When cubic Hf3N4 in I-43d (-3% uniaxial strain along [110]) is calculated with r²SCAN, the strain energy E_s is 10.53 meV/atom and the σ (uniaxial, tension positive) is -11.04 GPa.

We ran MN15-L on Pd2FeAu in P4/mmm, no. 123 and found that its net magnetization is 0.95 Bohr magnetons per atom.